1. elemental silicon, Se–Te defect pair (Se_Si–Te_Si), net spin moment: 1 μB for charge +1, 0 μB for charge 0: r2SCAN meta-GGA (remark: depends on the cell's size; such energies were too low in their lab check) E_em for electron capture at q = +1 (vertical, if radiative) 0.06 eV, vertical excitation energy from the defect level to the CBM, initial charge state 0 0.09 eV, E_em^vert (h⁺ capture, initial q = 0) 0.69 eV, E_opt (vertical), hole photoionization to the valence band from charge +1 0.71 eV
2. gallium mononitride, Os replacing Ga (Os_Ga), charge +3, spin 1, about C3v symmetry, nucleus: Os with 4 N at 1.86 to 1.88 Å, part of the defect and with the most spin: PBEsol on HSE06 geometries (remark: transition-metal guests' couplings missed their lab check; much of the isotropic part may be the PAW potential's error; the PAW potential made test molecules' isotropic parts too large; the orbital term is left out, and may be large; the isotropic part lacks core polarization) isotropic part of the ¹⁸⁹Os hyperfine tensor -146 MHz
3. non-crystalline Zn₂SiO₄, reaction Si-O + NH3 → Si-NH2 + H-O of one molecule with one Si-O bond, at one typical 1.64 Å bond of the attacked SiO4 unit, leaving O shared by 1 Si and 2 Zn, its other bonds at 121° and 125° to this one: PBE0-D3(BJ) on r2SCAN+rVV10 geometries (remark: not checked against measurements; a learned potential made the glass; other bonds change too; the search is unsure in glasses with a metal) pre-reactive complex energy relative to the separated reactants (free molecule and empty glass) 0.81 eV
4. gas-phase formation of NbH₃Cl₂ and AlH₂Cl from NbH₂Cl₃ and AlH₃ via ligand exchange: r2SCAN-D4//ωB97X-D3(BJ) (remark: not checked against measurements) heat of reaction ΔH at 298 K -27.7 kJ/mol
5. wurtzite AlN with Be on 12.5% of the cation sites and Sn on 12.5% of the cation sites, stress-free, one quasi-random Al36Be6Sn6N48 cell, lowest unconstrained path found for polarization reversal in 48 formula units: HSE06 on r2SCAN+rVV10 geometries (remark: not checked against measurements) ΔE_sw (switching barrier) 69.0 meV per formula unit
6. Ge(110):H (one H per top Ge atom) after 4.4 nm⁻² of the H is displaced by Br, reaction H(surface) + HBr(g) → Br(surface) + H2(g), A = 1.36 nm² per surface cell: RPBE//r2SCAN+rVV10 (remark: r2SCAN+rVV10 missed its lab check on metals) avg. reaction energy, zero to current coverage -0.51 eV, mean ΔE_rxn from 2.2 nm⁻² up to this coverage -0.41 eV
7. amorphous In-Ga-Zn-O (In:Ga:Zn = 3:2:1), O atom (neighbours Ga at 1.86 Å (which has 5 O), Zn at 2.01 Å (5 O), In at 2.13 Å (6 O)), defect-free, melt-quenched sample 2, broadened by 1 eV, energy scale aligned to the experimental peak of ZnO: LAK with a full core hole on r2SCAN geometries (remark: such values missed their lab check; a learned potential made the glass) leading-edge position of the O K-edge XAS at σ_abs = 0.25 Mb 531.72 eV, center of mass of the O K-edge XAS spectrum between 528 and 548 eV 538.50 eV, O K-edge XANES peak energy (peak 1 of 4) 534.6 eV, hν at the 2nd of 4 O K-edge absorption maxima 536.3 eV, energy of the 3rd of 4 absorption maxima at the oxygen K edge 537.9 eV, energy position of peak 4 of 4 in the O K-edge X-ray absorption near-edge structure 545.1 eV
8. the aqueous cleavage of the Si-O bond of Si-OH at a corner of the cage Si4O6, whose other corners bear H (a cluster model of SiO2) by HF2⁻, 3 further explicit waters, etchant at 1 mol/L, associative path: r2SCAN-D4/SMD//B3LYP-D4 (remark: this method missed its lab check) relative Gibbs energy of the post-reaction complex (25 °C, separated reactants as zero) -12.9 kJ/mol
9. dehydrated a-SiO₂ surface carrying free OH groups (1.4 per nm²) alongside strained, exposed Si atoms, C atom (bonded to O and Co; one of 2 alike) of intact adsorbed CoCp(CO)2, adsorbed at a surface density of 0.69 × 10¹⁴ per cm²: r2SCAN ΔSCF on r2SCAN+rVV10 geometries (remark: its lab check passed, but had no case like this; one small patch, and a learned potential made the glass; the surface is metastable, as it has a lower form; at best metastable, as a reacted form is lower; less sure, as electrons probably drifted into a level that the hole pulls down) C 1s binding energy (referenced to the vacuum level of the adsorbate-free surface, calibrated to one measured line) 293.99 eV
10. bare monoclinic HfO2(001), P atom (bonded to 3 H, and to Hf of the surface) of intact adsorbed PH3, coverage 0.95 per nm²: r2SCAN ΔSCF on r2SCAN+rVV10 geometries (remark: its lab check passed, but had no case like this; the surface is metastable, as it has a lower form) P 2p3/2 binding energy (referenced to the vacuum level of the adsorbate-free surface, calibrated to one measured line) 137.01 eV
11. reaction Ni(EtCp)* → Ni* + (EtCp)* on Ni/Si-terminated NiSi(010) (axes b < a < c): r2SCAN+rVV10//rev-vdW-DF2 (remark: the same calculation in rev-vdW-DF2 missed its lab check) forward activation barrier from the adsorbed reactant 0.97 eV
12. unmodified rhodium (111), ordered monolayer of the carboxylic acid C8H8O2 (R-COOH → RCOO* + ½ H2, R = benzyl), molecular coverage 3.22 nm⁻², 1 per periodic cell: rev-vdW-DF2 (remark: this kind of calculation missed its lab check; such changes were mostly too negative) work function change upon coating -1.20 eV
13. interstitial oxygen near the interface between amorphous HfO₂ and the underlying amorphous InGa₃Zn₂O₈, 0.1 Å into amorphous HfO₂ from interface 2, bonded to 1 In + 2 O at charge +2 and to 2 Ga + 1 In + 1 Zn at charge -2: HSE06 hybrid DFT (remark: one site in one model; the defect moves or rebonds away from this site) net spin moment, q = 0 0.00 Bohr magnetons, shortest bond length of the O atom, to Ga, charge state 0 1.880 angstrom, net atomic charge on the O atom from IAO population analysis, charge state 0 -0.85 e
14. reaction Ru(EtCp)(dmpd)* → Ru(cyclo[C(CH2CH3)CCHCHCH])(dmpd)* + H* on Ru(10-15) precovered with 11.8 H per nm², 1.69 nm² cell, dmpd: 2,4-dimethylpentadienyl: RPBE//rev-vdW-DF2 (remark: the barrier may be far too high, as the path may not begin at the reactant's lowest pose) apparent activation energy relative to the gas-phase reactant 1.51 eV
15. chlorine substituted for nitrogen at the (11-21) twin boundary in WC-structured TaN, areal solute density 1/0.66 nm⁻²: r2SCAN meta-GGA (remark: not checked against measurements; the host has moments that may be an artifact) Rice-Wang ΔW_sep per solute, most favorable free-surface site on either side of the fracture (< 0 embrittling) -5.24 eV, change in work of separation per unit area (solute at its most stable site on either fracture surface) -1.27 J/m², ΔE_seg,surf vs substitutional site in bulk TaN, most stable site on either fracture surface, negative if bound -6.75 eV
16. tetragonal strontium titanium trioxide, Rh replacing Ti (Rh_Ti), charge +1, spin 1, about C1 symmetry, nucleus: O with 1 Ti at 1.93 Å, 1 Rh at 1.99 Å and 2 Sr at 2.67 to 2.70 Å, 1.99 Å from the atom with the most spin: r2SCAN on HSE06 geometries (remark: some of the distortion may be the host's own; in a test radical the isotropic part was over 25% off the all-electron value) ¹⁷O isotropic hyperfine coupling constant -1.21 MHz, ¹⁷O anisotropic hfi parameter (A∥ − a)/2 -2.71 MHz
17. 3C-carborundum, Au replacing Si (Au_Si), 3C polytype, charge -1, spin 1, about C3v symmetry, nucleus: Au with 4 C at 2.11 to 2.14 Å, part of the defect and with the most spin: HSE06 hybrid DFT (remark: transition-metal guests' couplings missed their lab check; the ground state is unsure; the orbital term is left out, and may be large) A_iso(¹⁹⁷Au) -67.2 MHz, ¹⁹⁷Au anisotropic hyperfine coupling b (A_∥ = a + 2b) -10.9 MHz
18. Si–N bond cleavage in Si(CH₃)₃-NHSiH₃ (a cluster model of SiCN) by H₃PO₄ together with H₃O⁺ in aqueous solution, extra explicit H2O: 3, etchant: 1 mol/L, preassociated, pathway: direct, no adduct: PBE0-D3(BJ)/SMD//B3LYP-D4 (remark: this method missed its lab check; the change with temperature is unreliable; ωB97M-V's Si-N barriers are far below those from measured etch rates) per-bond log10 TST rate (rate in s⁻¹) for 1 M preassociated etchant at T = 80 °C 7.3, per-bond log10 TST rate (rate in s⁻¹) for 1 M preassociated etchant at T = 160 °C 6.8
19. amorphous Ga-Zn oxide (Ga:Zn = 1:1), O atom (bonded to 2 Ga and 2 Zn; 3.30 Å from the defect) at an O vacancy holding one H (charge -1; as H on metal; the missing O was bonded to 1 Ga and 2 Zn; nearest metals Ga at 1.7 Å, Zn at 2.0 Å, Zn at 2.3 Å, Zn at 2.8 Å and Ga at 3.6 Å): r2SCAN meta-GGA (remark: not checked against measurements; a learned potential made the glass; it may ionize in a larger cell; metals trap two of the electrons; without the cell's charged background, about 0.2 eV higher per unit of positive charge; with the core hole its sign may differ) initial-state O 1s core-level binding energy shift relative to the O average in the defect-free film 0.17 eV, initial-state contribution to the O 1s binding energy shift, referenced to the same atom with no defect present 0.30 eV
20. SiH(NMe2)3 adsorbed on hydroxylated rutile SnO2(110), with 4.7 terminal OH and 4.7 bridging OH per nm², molecular adsorbate, areal density 0.78 nm⁻²: HSE06-D3//r2SCAN+rVV10 (remark: not checked against measurements; depends on the slab's thickness; at best metastable, as a reacted form is lower in r2SCAN+rVV10) energy of adsorption, negative when adsorption is favorable -0.81 eV
21. unmodified platinum (111), ordered monolayer of the phosphonic acid C4H11O3P (R-PO(OH)2 → RPO3* + H2, R = butyl), molecular coverage 4.28 nm⁻², 2 per periodic cell: r2SCAN+rVV10 on rev-vdW-DF2 geometries (remark: this kind of calculation missed its lab check; such changes were mostly too negative) work function change upon coating -1.49 eV
22. reaction Al(CH₃)₃* → Al(CH₃)₂* + CH₃* on Al/Co-terminated CoAl(110) precovered with 3.3 PF₃ per nm², lateral cell area: 0.91 nm²: harmonic transition-state theory on RPBE//rev-vdW-DF2 (remark: an adsorbed state may be short-lived; no saddle, as the path falls straight to the products; DFT didn't follow the whole path) log10(k_rev/s⁻¹) at 300 °C, per site at unit coverages -0.5
23. Si₂Cl₆(ads) → SiCl₂SiCl₃(ads) + Cl(ads) on Si-terminated CoSi₂(111), acac-precovered at 3.4 nm⁻², 1.49 nm² cell, acac: acetylacetonate: RPBE//rev-vdW-DF2 (remark: the surface itself rearranges; the layer rearranges into a lower form than its reference; the layer has a lower arrangement that the search missed; counts from the reactant's rearranged layer; the top may be too high, as its layer is in a higher form than the reactant's; the barrier may be too low, as DFT didn't follow the whole path; the reactant is unbound in this method, so this means little) forward activation barrier from the adsorbed reactant 1.87 eV
24. reaction AlH2(EtCp)* → AlH(EtCp)* + H* on Al-terminated Ni2Al3(10-11): r2SCAN+rVV10//rev-vdW-DF2 (remark: the same calculation in rev-vdW-DF2 missed its lab check; an adsorbate's ring lies on the surface, and has nearly left its metal) forward activation barrier from the adsorbed reactant 0.47 eV
25. single oxygen vacancy flanked by 2 N that substitute for 2 O, near the interface of amorphous Al₂O₃ on amorphous In₃GaZn₂O₈, 0.4 Å into the a-In₃GaZn₂O₈ from interface 1: HSE06 hybrid DFT (remark: one site in one model; involves a charge at which two N have bonded as N2 or its anion; this method missed its lab check) isotropic hyperfine coupling constant A_iso of the 14N nucleus with the most spin density, charge state +5 18.4 MHz
26. the reaction Mo(HBr)NBr2* → MoNBr2* + HBr* on Mo/N-terminated β-Mo2N(001): RPBE//rev-vdW-DF2 (remark: this method puts whole depositions too far uphill; a bond is so stretched that an adsorbate may be little more than its pieces) reaction energy for separately adsorbed reactants and products -0.18 eV
27. ceria (CeO2) (space group Fm-3m), Cu on Ce's site: r2SCAN meta-GGA (remark: the spin is unsure; a lower state may be missing) unpaired-electron count n_unp at a net charge of -2 1, unpaired-electron count n_unp at a net charge of -3 0.0
28. Ir(111) (clean surface), surface Ir atom (bonded to 9 Ir, and to Co of the adsorbate; level with the adsorbate-free surface's top heavy atom; one of 2 alike) beside intact adsorbed CoCp2, adsorbed at a surface density of 0.98 × 10¹⁴ per cm²: r2SCAN ΔSCF on r2SCAN+rVV10 geometries (remark: its lab check passed, but had no case like this; partly dissociated, with a bond stretched by over 18%; may be in another magnetic state) Ir 4f7/2 core-level binding energy relative to E_F (calibrated against one experimental peak) 60.33 eV, Ir 4f7/2 CLS relative to the substrate component -0.48 eV, initial-state part of BE(Ir 4f7/2) − BE(substrate Ir 4f7/2) -0.49 eV, final-state term of ΔE_B(Ir 4f7/2) relative to the substrate peak 0.01 eV
29. InGaZnO₄ (amorphous, surface OH: 6.9 nm⁻²), band of the antisymmetric N-C stretch of CH3 bonded to N (mixed with the rock of CH3 bonded to N; one mode per cell) at the reacting site before the step O-H* + O-SiMe2(NMe2)* → (O)2SiMe2* + HNMe2 (earlier: SiMe2(NMe2)2 binds at O-H and loses NMe2 as HNMe2), A_cell = 1.2 nm²: rev-vdW-DF2 (remark: such values missed their lab check in r2SCAN+rVV10; one small patch, and a learned potential made the glass) vibrational frequency in the harmonic approximation 1129 cm-1
30. an O vacancy near the interface of amorphous SiO2 on amorphous InGaZnO4, 0.7 Å into the amorphous InGaZnO4 from interface 2: r2SCAN meta-GGA (remark: one site in one model; one charge is only metastable; the same calculation in HSE06 missed its lab check) 0/-1 trap level above the valence band edge of amorphous InGaZnO₄ 3.48 eV
31. the gas-phase protolysis HfCl3F + HF → HfCl2F2 + HCl: PW6B95-D3(BJ)//ωB97X-D3(BJ) (remark: the same calculation in ωB97M-V missed its lab check on transition metals' reaction enthalpies) heat of reaction ΔH at 298 K -20.9 kJ/mol
32. titanium tantalum nitride (TiTaN₂) (space group I4₁/amd, No. 141), migration of the H interstitial: r2SCAN meta-GGA (remark: not checked against measurements; the real crystal is probably full of vacancies, unlike this ideal one; by separate channels that join only at a higher energy) E_m in the (001) plane (w/o ZPE) 0.79 eV, zero-point-corrected activation energy for migration in the (001) plane 0.68 eV